We ran r2SCAN+rVV10 on a C dangling bond (three Si back bonds) near the interface of SiO$_{2}$ with the polar faces of 4H-SiC (0.8 Å into the 4H-SiC from interface 2, the C face, (000-1), of 4H-SiC against SiO2, total charge 0, reaction: C• + H2 → C-H + H) (remark: one path at one site in one model; the same calculation in HSE06 missed its lab check) and found that its ΔE$_{IS}$ vs. DB⁰ + H$_{2}$(g) is -0.10 eV, its transition-state energy relative to the isolated neutral dangling bond and gas-phase H$_{2}$ is 0.54 eV, its energy of the final state with respect to the neutral dangling bond plus free H$_{2}$ is 0.10 eV and its reaction energy from isolated reactants to isolated products is 0.25 eV.